BaSrPdO4 [I4mm]
functional: r²SCAN
cell volume per atom: 15 Å³ per atom

PdAg6Au5 [Immm]
functional: r²SCAN
mean Bader basin volume V_Bader of Pd: 16.6 Å³
mean Bader basin volume V_Bader of Ag: 15.7 Å³
mean Bader basin volume V_Bader of Au: 18.9 Å³

Tl3SmAc2Se6 [C2/m]
functional: r2SCAN+rVV10 shifted to the HSE06 gap
refractive index n along [100] at λ = 589 nm: 2.89
refractive index nb at 589 nm: 2.89
RI (λ = 589 nm, ⊥ ab plane): 2.91

La8Zn2Al [C2/m]
functional: r²SCAN
mean Bader basin volume V_Bader of La: 30.5 Å³
mean Bader basin volume V_Bader of Zn: 30.8 Å³
mean Bader basin volume V_Bader of Al: 37.1 Å³

C6H8N2O2S [P-1]
functional: r2SCAN+rVV10
formation energy: -0.2 eV atom⁻¹

Sr2Ga3Al [P-6m2]
functional: r²SCAN
spectral width of the indefinite-permittivity range: 0.00 eV
average imaginary part of the interband relative permittivity (800–2500 nm): 17

Zr6Ni16Ga7 [Fm-3m]
functional: r²SCAN
Zr 4d projected DOS at the Fermi level (states/eV per Zr atom): 0.84
Ni 3d projected DOS at the Fermi level (states/eV per Ni atom): 0.71
Ga 4s projected DOS at the Fermi level (states/eV per Ga atom): 0.044
Ga 4p projected DOS at the Fermi level (states/eV per Ga atom): 0.42

Ba3Au4Zn7 [C2/m]
functional: r²SCAN
R(450 nm): 58 %
R(550 nm): 59 %
R(633 nm): 61 %
R(650 nm): 62 %

Ba3Mg2Ag2Au4 [P-3m1]
functional: r²SCAN
remark: metallic, and in good metals electrons carry most of the heat
K/G: 2.74
longitudinal acoustic velocity: 2.89 km s⁻¹
vt: 1.43 km s⁻¹
average sound velocity: 1.61 km s⁻¹
Debye temp.: 156 K
minimum lattice thermal conductivity: 0.34 W/mK

Zr5Co4Ni [P4/mmm]
functional: r²SCAN
ρλ figure of merit along the worst transport axis: 44.0 ×10⁻¹⁶ Ω m²

Mg2Pt5B [I4mm]
functional: r²SCAN
ωp: 4.16 eV
√⟨v_F²⟩: 5.35 ×10⁵ m/s
product of electrical resistivity ρ and carrier mean free path λ: 16.6 ×10⁻¹⁶ Ω m²
plasma frequency along the direction where it is lowest: 3.86 eV
highest plasma frequency ωp in any direction: 4.30 eV
ρλ along the most favorable axis: 15.7 ×10⁻¹⁶ Ω m²

ScIn4Cl7 [C2/m]
functional: HSE06
theoretical bandgap energy: 2.5 eV

Zr4NiZn [I422]
functional: r²SCAN
avg. Bader charge (Zr): 0.68 e
avg. Bader charge (Ni): -1.44 e
avg. Bader charge (Zn): -1.27 e

YRh6As4 [P-6m2]
functional: r²SCAN
electric field gradient Vzz at Y: -2.65 ×10²¹ V/m²
EFG asymmetry (Y): 0.00

AgSeO3 [P-1]
functional: r2SCAN+rVV10
intralayer electron effective mass: 3.6 m₀
n-type DOS effective mass: 4.5 m₀
electron effective density of states (Nc) at 300 K: 2.4e+20 cm⁻³
ΔE to next CB (same spin): 3.73 eV
hole eff. mass: 4.2 m₀
effective hole mass in the layer plane: 3.9 m₀

La2CdGeO6 [R-3]
functional: r2SCAN+SOC
valence-band spin splitting: 0.00 meV
spin-splitting parameter α of the valence band: 0.00 eV Å
spin splitting of the conduction band: 0.00 meV
conduction-band spin-splitting coefficient α: 0.00 eV Å

GaAlTeO6 [P42nm]
functional: r²SCAN
n-type DOS effective mass: 0.35 m₀
electron effective density of states (Nc) at 300 K: 5.2e+18 cm⁻³
spacing of the two lowest CBs: 1.35 eV
hole eff. mass: 1.5 m₀
valence-band density-of-states effective mass: 1.4 m₀
effective density of states in the valence band at 300 K: 4.2e+19 cm⁻³

Sc4ZrP5 [Immm]
functional: r²SCAN
Re εr at 633 nm wavelength: 9.5
imaginary part of the dielectric function at 633 nm: 12

Hf2Ta4Ge3C3 [C2/c]
functional: r²SCAN
DOS at EF: 0.45 per eV per atom

iron diindium tetraselenide [I-4]
functional: r2SCAN+rVV10
n-type DOS effective mass: 2.8 m₀
electron effective density of states (Nc) at 300 K: 1.2e+20 cm⁻³
ΔE to next CB (same spin): 0.42 eV
hole eff. mass: 5.0 m₀
valence-band density-of-states effective mass: 5.8 m₀
effective density of states in the valence band at 300 K: 3.5e+20 cm⁻³

La2RuCuZn [P21/m]
functional: r²SCAN
lightness (L*): 81
color coordinate a*: -1
b* (CIELAB color): 3
CIELAB chroma: 3

K2Os3NbO12 [C2]
functional: r²SCAN
atomisation energy per atom including spin-orbit effects: 5.29 eV atom⁻¹

SrCu12 [I4/mmm]
functional: r²SCAN
dNN(Cu–Cu): 2.40 Å
first-neighbor distance r(Sr–Cu): 3.05 Å

CaNiRhAs2 [P4/nmm]
functional: r²SCAN
interband contribution to ε2 at 3 eV: 9.4
interband contribution to ε2 at 5 eV: 7.5